Calculations on HfSiO4 (#65) with PBE0 yield a computed energy gap of 4.32 eV. Experiment gives HfSiO4 (amorphous) a band gap of 6.0 eV.

With PBEsol, we obtain for La2CoTiS6 (#123) a D_calc of 5.090 g/cm3, a mean nearest-neighbor separation of 2.415 Å, a length of lattice vector a of 6.335 Å, a length of lattice vector c of 4.691 Å and a ⟨dNN⟩ (Ti site, 6-fold coordination) of 2.327 Å.